Computed values

DFT (PBEsol) predicts that interstitial O impurity at an asymmetric Σ27 grain boundary in fcc Cu, (1 -4 1)/(-11 -4 5), misorientation 35.4° (site ranked 30 of 91 from the most stable by a learned potential, 1.23 solute atoms per nm²) (remark: not checked against measurements) has a segregation energy from its most stable site in bulk Cu (negative if bound) of -0.83 eV.